Simulation summary

hybrid DFT (HSE06) gives the (110) surface of Ti5NiGa4 (space group P4/mmm) (3.9 Å film) a work function of 3.86 eV.